formula	space group	case	functional	result
Cu3Ni3Sb2	P-4m2	lead incorporated on the antimony sublattice (PbSb) (next to 8 Cu and 4 Ni), 1 in 8	GGA-PBEsol	lattice parameter a 3.744 angstrom; c lattice constant 7.564 angstrom; mean distance between the dopant and its 12 nearest neighbours 2.693 angstrom; volume change per atom 0.646 %
PtSnS3Se	P3m1	iodine incorporated on the selenium sublattice (ISe), under -0.8% of biaxial strain in the (0001) plane (on the ordered crystal's own axes), 1 in 4	PBE+D3(BJ)	lattice parameter a 3.618 angstrom; c lattice constant 11.39 angstrom; mean distance between the dopant and its 3 nearest neighbours 3.008 angstrom; volume change per atom 2.382 %